Within PBEsol, ordered In₀.₅Al₀.₅Sb (P3m1, #156) (+5.4% [112̄0]/[0001] shear strain) (remark: without LO-TO splitting) is found to have a highest Γ-point phonon frequency of 303 cm^-1. CoPt₂Ni₃Si₆ (P4mm, #99) was studied in r2SCAN, where its mean density of states in a window of roughly ±0.4 eV centred on EF equals 0.238 states/eV per atom. Within PBEsol, spinel cobaltosic oxide (under biaxial strain of -2.25% in the (111) plane) (remark: not the ground state; doubtful) is found to have a strain energy Es of 10.70 meV atom⁻¹. Au3Cu3Sn2 (P-6m2) was studied in r2SCAN, where its unit-cell edge length a equals 6.124 angstrom, its lattice constant c equals 4.185 angstrom, its density equals 12.45 g/cm^3, its average nearest-neighbor distance ⟨dNN⟩ equals 2.726 angstrom, its minimum first-shell coordination distance d_min of Cu equals 2.710 angstrom and its longest Cu bond length in the first coordination shell equals 3.096 angstrom. YGaN₂ (I4₁/amd, #141) was studied in PET-OMat-S+D3(BJ) (machine-learned potential), where its volume equals 12 Å³ per atom. Within r2SCAN, ScInN2 (R-3m) (at 8 GPa) (remark: without LO-TO splitting) is found to have a highest Γ-point phonon frequency of 629 cm^-1. Within r2SCAN, ordered Mg₀.₅Zn₀.₅O (I4̄2d, #122) (under biaxial strain of +1% in the (100) plane) is found to have a theoretical electronic band gap of 2.6 eV. Experiment gives Mg0.5Zn0.5O (alloy) a band gap of 4.5 eV (film, metastable solid solution). MgZn₂O₃ (Cm, #8) (-1% [010] uniaxial strain) was studied in MACE-MPA-0 (machine-learned potential), where its strain energy Es equals 0.476 meV atom⁻¹ and its uniaxial stress (tension positive) equals -1.244 GPa. ZrPt₃Si₃Ge (Pm, #6) (under biaxial strain of -1% in the (001) plane) was studied in PBEsol, where its unit-cell edge length a equals 5.601 angstrom, its b equals 3.788 angstrom, its lattice constant c equals 6.018 angstrom, its density equals 11.03 g/cm^3, its average nearest-neighbor distance ⟨dNN⟩ equals 2.473 angstrom and its minimum first-shell coordination distance d_min of Zr equals 2.620 angstrom. Within PBE, NaMgHBr2 (Pmmm) (at 0.5 GPa) is found to have a volume of 22 Å³ per atom. Within r2SCAN+rVV10, α-tin(II) oxide (under biaxial strain of +1% in the (001) plane) (remark: without LO-TO splitting) is found to have a highest Γ-point phonon frequency of 461 cm^-1. wurtzite AlSb (P63mc) was studied in GW (G0W0@PBE), where its theoretical electronic band gap equals 1.4 eV. In the lab, AlSb (zincblende, F-43m) shows a band gap of 1.58 eV (300 K). Within r2SCAN, Mg3BiPAs2 (P-6m2) (at 0.5 GPa) is found to have a lowest zone-centre optic mode frequency (negative when imaginary) of 19.27 cm^-1. Within PET-OMat-S (machine-learned potential), Hf₂Au (I4/mmm, #139) ((001) in-plane biaxial strain of +4.5%, no out-of-plane cell relaxation) (remark: without LO-TO splitting) is found to have a highest Γ-point phonon frequency of 141 cm^-1. Within PBE, ZnSn₃S₄ (R3̄m, #166) is found to have a volume of 23 Å³ per atom. CdHgZn2S4 (P3m1) (at 6 GPa) was studied in PBE, where its dilatation ΔV/V equals -8.243 %. Within PBEsol0, cubic barium metatitanate (Pm3̄m, #221) is found to have a theoretical electronic band gap of 3.8 eV. In experiments on BaTiO3 (Pm-3m), the band gap is 3.41 eV (thermal gap from high-temperature equilibrium conductivity (above 600 C), conductivity minimum vs PO2). In₂GeHfO₇ (Cm, #8) was studied in PBEsol, where its density equals 6.381 g/cm^3, its average nearest-neighbor distance ⟨dNN⟩ equals 1.888 angstrom, its unit-cell edge length a equals 6.680 angstrom, its b equals 8.911 angstrom, its lattice constant c equals 5.281 angstrom and its cell angle beta (conventional cell) equals 101.0 degrees. Within LDA, praseodymium oxide chloride (P4/nmm, #129) is found to have a total magnetic moment per atom of 0.7 μB/atom. Within SevenNet-0 (machine-learned potential), Ga6AlP2As5 (R3m) (-1% uniaxial strain along [0001]) is found to have a volume of 23 Å³ per atom. AuPdSn₂ (P3m1, #156) was studied in optB88-vdW, where its mean density of states in a window of roughly ±0.4 eV centred on EF equals 0.392 states/eV per atom. Within PBE, Si4GeSn3 (Cm) is found to have an E_f of 0.1 eV per atom. In₂MnSnTe₄ (I4̄2m, #121) (under biaxial strain of -0.8% in the (001) plane) was studied in PBE, where its maximum site-projected spin moment equals 3.953 Bohr magnetons. rutile tungsten(IV) oxide (P4₂/mnm, #136) was studied in PBEsol, where its bulk modulus K equals 314 GPa.